Simulation summary

compound  space group  functional  remark  energy of mixing from CsAsH and RbAsH in the C2/m structure [meV/atom]
ordered Cs$_{0.75}$Rb$_{0.25}$AsH  P1  SOGGA11-X  doubtful: it includes the strain energy of another functional's geometry  3.793